| formula | symmetry | case | functional | calculated electronic band gap [eV] |
|---|---|---|---|---|
| MoFeIr2 | #123 | under uniaxial strain of +1.2% in the [001] direction | HSE06 | 0.00 |
| PNO2F6 | C2/m | - | HSE12 | 6.33 |